Simulation summary

compound  space group  case  theory  remark  result
monoclinic La2Pd2Pt4Ga  C2  -  rMS-RPBEl  doubtful: it includes the strain energy of another functional's geometry  ΔH_mix relative to La2Pt6Ga (C2/m) and La2Pd6Ga (C2/m) -11.99 meV atom⁻¹
Sn2SiGe4C  Pm  -  hybrid DFT (HSE06)  -  calculated band-gap energy 0.00 eV
Sr2BN2F  Pnma  S substituting for N (6-fold site), 1 in 16  DFT (PBEsol)  -  total spin magnetic moment of the cell 1 μ_B; highest spin magnetic moment among all atomic sites 0.085 μ_B
tetragonal Cu2HgSnTe4  I-42m  Pb replacing Sn (Pb_Sn), 1/4 substitution  DFT (r2SCAN)  -  substitutional energy 0.27 eV
In8Te2Se3S3  Pm  neutral S vacancy (site 3 of 3), 32-atom cell  HSE06+D3(BJ)  -  calculated widest gap in the density of states around E_F 0.749 eV; calculated energy of the lowest unoccupied state relative to the highest occupied state 0.749 eV
CaCuO2  Cmcm  neutral Cu vacancy, 32-atom cell  DFT (r2SCAN)  -  mean density of states in a window of roughly ±0.4 eV centred on E_F 0.135 states/eV per atom
tetragonal NbPd6Cu  P4/mmm  neutral Pd vacancy (V_Pd) (next to 4 Nb and 8 Pd), supercell of 32 atoms  r2SCAN+D3(BJ)  -  mean density of states in a window of roughly ±0.4 eV centred on E_F 0.662 states/eV per atom
Mg2SnGe2O8  C2/m  -  MACE-MPA-0+D3(BJ) (machine-learned potential)  -  bulk modulus K 145 GPa
orthorhombic HfTi5In6  Immm  (001)-oriented surface, slab thickness = 19.0 Å  HSE12  -  mean density of states in a window of roughly ±0.2 eV centred on E_F 0.565 states/eV per atom
Ba4SrB3N6  Im-3m  -  DFT (PBEsol)  -  cell length a 7.930 angstrom
rhombohedral Y4PdAg2Ga  R-3m  -  N12  -  mean density of states in a window of roughly ±0.4 eV centred on E_F 0.703 states/eV per atom
hexagonal Ca3ZnAl3Sn2  P-62m  -  DFT (r2SCAN)  -  volume per atom 23.2 Å^3/atom